DFT results

the gas-phase dissociative electron attachment e⁻ + TeOCl → TeO + Cl⁻ by r2SCAN-D4//ωB97X-D3(BJ) (remark: not checked against measurements) -> thermodynamic threshold (T = 0 K) -0.95 eV
CBr2I⁻ + Cl dissociation channel of electron attachment to an isolated CClBr2I molecule by PBE0-D3(BJ)//ωB97X-D3(BJ) (remark: not checked against measurements) -> thermodynamic threshold (T = 0 K) 0.55 eV
reaction CdI2(g) + e⁻ → CdI⁺(g) + I(g) + 2e⁻ by B2GP-PLYP-D3(BJ)//ωB97X-D3(BJ) (remark: not checked against measurements) -> thermodynamic threshold (T = 0 K) 10.95 eV
I⁻ production by DEA to gas-phase TaCl4I with TaCl4 as the neutral fragment by r2SCAN-D4//ωB97X-D3(BJ) (remark: not checked against measurements) -> thermodynamic threshold (T = 0 K) -0.73 eV
the gas-phase dissociative ionization e⁻ + MoSCl3 → MoCl3⁺ + S + 2 e⁻ by ωB97M-V//ωB97X-D3(BJ) (remark: not checked against measurements) -> thermodynamic threshold (T = 0 K) 12.87 eV
reaction ReOF3(g) + e⁻ → ReOF2⁺(g) + F(g) + 2e⁻ by CCSD(T)//ωB97X-D3(BJ) (remark: not checked against measurements; a ground state's spin is unsure) -> thermodynamic threshold (T = 0 K) 13.62 eV
gas-phase dissociative ionization e⁻ + SiEtF3 → SiF3⁺ + C2H5 + 2 e⁻ by B2GP-PLYP-D3(BJ)//ωB97X-D3(BJ) (remark: not checked against measurements) -> thermodynamic threshold (T = 0 K) 13.20 eV
neutral loss of GeH3 on electron ionization of gaseous Ge(GeH3)Cl3 (products: GeCl3⁺ + GeH3 + 2 e⁻) by PBE0-D3(BJ)//ωB97X-D3(BJ) (remark: not checked against measurements) -> thermodynamic threshold (T = 0 K) 11.35 eV
gas-phase dissociative electron attachment e⁻ + BMe(OH2) → B(OH2)⁻ (as loosely held pieces) + CH3 by ωB97M-V//ωB97X-D3(BJ) (remark: not checked against measurements) -> thermodynamic threshold (T = 0 K) -1.76 eV
gas-phase dissociative electron attachment e⁻ + SnH2(NHMe2) → SnH2⁻ + HNMe2 by r2SCAN-D4//ωB97X-D3(BJ) (remark: not checked against measurements) -> thermodynamic threshold (T = 0 K) -0.23 eV
F⁻ production by DEA to gas-phase NbF5(PH3) with NbF4(PH3) as the neutral fragment by ωB97M-V//ωB97X-D3(BJ) (remark: not checked against measurements) -> thermodynamic threshold (T = 0 K) 1.90 eV
gas-phase reaction e + TeHCl → TeCl + H⁺ + 2e by ωB97M-V//ωB97X-D3(BJ) (remark: not checked against measurements) -> thermodynamic threshold (T = 0 K) 15.99 eV